Formula, Symmetry, Theory, Result
HfVInC, P63mc, r2SCAN, Hf 5d contribution to N(EF) in states per eV per Hf atom 0.36; V 3d contribution to N(EF) in states per eV per V atom 1.05; In 5s contribution to N(EF) in states per eV per In atom 0.019; In 5p contribution to N(EF) in states per eV per In atom 0.15; C 2p contribution to N(EF) in states per eV per C atom 0.055
Y2NiGa10, I4/mmm, r2SCAN, Y 4d contribution to N(EF) in states per eV per Y atom 0.23; Ni 3d contribution to N(EF) in states per eV per Ni atom 0.28; Ga 4s contribution to N(EF) in states per eV per Ga atom 0.055; Ga 4p contribution to N(EF) in states per eV per Ga atom 0.12